{"formula": "V_C close to the interface between nitrided SiO2 and the polar faces of 4H-SiC", "case": "1.3 Å into the 4H-SiC from interface 1, the Si face, (0001), of 4H-SiC against nitrided SiO2, at a site bonded to 4 Si", "xc": "HISS", "remark": "one site in one model; the same calculation in HSE06 missed its lab check", "0/-1 CTL referenced to the 4H-SiC VBM [eV]": 3.21, "-1/-2 CTL referenced to the 4H-SiC VBM [eV]": 3.63}